First-principles data

Calculations on Cu (fcc) sigma-3 (111)[1-10] symmetric tilt grain boundary containing Sb (one solute atom per 0.66 nm²) with RPBE (remark: the same calculation in r2SCAN missed its lab check) yield a segregation energy from a substitutional site in bulk Cu (negative if bound) (most stable site) of 0.01 eV.